DFT results

rev-vdW-DF2 gives the reaction Ta(HN(CH3)2)(N(CH3)2)4N* → Ta(N(CH3)2)4N* + HN(CH3)2* on N-terminated ε-TaN(10-11) (remark: this method missed its lab check) an energy barrier for the surface reaction from the adsorbed initial state of 0.24 eV.